{"compound": "ordered Hf0.5Zr0.5N", "space_group": "P4/mmm", "system": "(001)-plane biaxial strain: +1%", "method": "SevenNet-l3i5 (machine-learned potential)", "remark": "without LO-TO splitting", "highest-frequency Γ mode without LO–TO splitting [cm^-1]": 488}
{"compound": "In2CeAs2", "space_group": "P-3m1", "method": "PET-OMat-S (machine-learned potential)", "remark": "without LO-TO splitting", "highest-frequency Γ mode without LO–TO splitting [cm^-1]": 153}
{"compound": "Zn2HgSeTe2", "space_group": "P3m1", "method": "CHGNet 0.3.0 (machine-learned potential)", "remark": "doubtful: it relaxed to a cell whose proportions differ from the given one's by over 8%; without LO-TO splitting", "highest-frequency Γ mode without LO–TO splitting [cm^-1]": 168}
{"compound": "SrFCl", "space_group": "P63/mmc", "system": "in the unit cell of SrFBr", "method": "DFT-PBEsol", "remark": "without LO-TO splitting", "highest-frequency Γ mode without LO–TO splitting [cm^-1]": 288}